First-principles data

[HSE06] monoclinic Ga1 K3 Te3 (space group #14): computed Eg = 2.32 eV
[r2SCAN] monoclinic N1 O2 Zr5 (space group #15): computed Eg = 0.00 eV
[r2SCAN] hexagonal Mn3 Ru2 Si3 (space group #193): formation energy per atom = -0.38 eV/atom
[r2SCAN] ZnAl2 (space group P-3m1): degree of current spin polarization (negative when minority-spin dominated) = 0.00 %, smallest principal value of the plasma frequency tensor = 10.83 eV, highest Drude plasma frequency along any direction = 11.57 eV, ρλ = 6.1 10⁻¹⁶ Ω m², resistivity–mean free path product along the most favorable axis = 5.8 10⁻¹⁶ Ω m², highest ρλ among the transport axes = 6.3 10⁻¹⁶ Ω m²